Computed values

NiTa3O8 in Amm2 by PBE → largest atomic moment 0.92 μB, magnetisation 0.08 T, size of the spin polarisation at Fermi level 96 %, lead of parallel spins over the best other order 1 meV per magnetic atom
Mn3Fe2SiO8 in R3m by r²SCAN+U → largest atomic moment 4.10 μB, magnetisation 1.16 T, lead of parallel spins over the best other order -186 meV per magnetic atom